r2SCANh gives SnGeSeS₃ (P1) (-1.5% uniaxial deformation along [001], cell otherwise fixed) a calculated band gap of 2.77 eV. PBE+D3(BJ) predicts that ZrSSe (P-6m2) (on the lattice of MoSSe) has a density of states within about 0.2 eV of the Fermi level of 0.582 states/eV per atom. PBEsol gives InLiSe (C2/m) a density of states within about 0.4 eV of the Fermi level of 0.155 states/eV per atom. PBE gives Ga₂NP (P3m1) a lattice constant a of 3.558 Å, a lattice constant c of 17.64 Å, a density of 4.752 g/cm³ and a mean distance to the nearest neighbour of 2.099 Å. PBE0@PBE gives W₂Se₃Te (P3m1) (+0.5% (0001) biaxial strain) a calculated band gap of 1.89 eV. rVV10 gives PbZrO3 (P4mm) (+1.2% biaxial strain in the (100) plane) a mean electron mass of 0.34 m_e. SevenNet-l3i5 (machine-learned potential) gives YCd₄AsO₄ (P4/mmm) a lowest optical phonon at the zone centre (negative if imaginary) of 49.66 cm⁻¹. As measured, unstrained GaP0.5As0.5 (alloy, F-43m) has a band gap of 2.05 eV. MS2 gives CuAu-ordered Ga2PAs (P-4m2) (+0.8% biaxial strain in the (001) plane) a calculated band gap of 1.24 eV.